Calculated properties

We ran MS1 on LaRuGe in P63/mmc and found that its computed band gap is 0.00 eV.
We ran PBEsol on Mg₃STe₄Zn₂ in Cm, #8 (keeping the Cd₃Zn₂STe₄ lattice) and found that its lowest optical phonon at the zone centre (negative if imaginary) is 42.29 cm⁻¹.
When CaInLaZn in F-43m, #216 is calculated with AM05, the formation energy is -0.39 eV per atom.
When Sc3BrCl2I6 in Cm is calculated with rVV10, the volume is 40.5 Å³ per atom.
When Al₃Bi₃Ga₂P₂ in R3m, #160 is calculated with PBEsol, the elastic constant C44 is 23.33 GPa, the Poisson's ratio (Hill average) is 0.293, the longitudinal speed of sound in a polycrystal is 3.956 km/s, the transverse speed of sound in a polycrystal is 2.142 km/s and the elastic Debye temperature is 237.9 K.
When bromine monochloride (BrCl) in Cmcm, #63 (biaxial ε_∥ = -1%, (100) plane) is calculated with HSE06+D3, the computed smallest direct gap is 3.380 eV.
We ran PBEsol+DMFT on LaCoGa5 in P4/mmm and found that its largest lasting moment of a d shell in the paramagnet is 0.096 μB, its largest instantaneous moment of a d shell is 1.386 μB and its mass enhancement of the quasiparticles is 1.121.
When AcAg₂BS₄ in I222, #23 (-3.6% axial strain along [100] at fixed cross-section) is calculated with HSE06 (remark: without LO-TO splitting), the highest zone-center phonon is 675 cm⁻¹.
We ran PET-OMat-S (machine-learned potential) on ordered GaSb₀.₄As₀.₆ in I-4m2, #119 and found that its lowest optical phonon at the zone centre (negative if imaginary) is 46.83 cm⁻¹.
When AgPdRhZn in F-43m, #216 is calculated with r2SCAN, the volume is 14.8 Å³ per atom.
We ran DD-RSH-CAM on SnNb2O6 in C2/c and found that its computed smallest direct gap is 2.998 eV.
We ran PBEsol on RuTi₂Zr₂ in R-3m, #166 and found that its lowest optical phonon at the zone centre (negative if imaginary) is 156.6 cm⁻¹.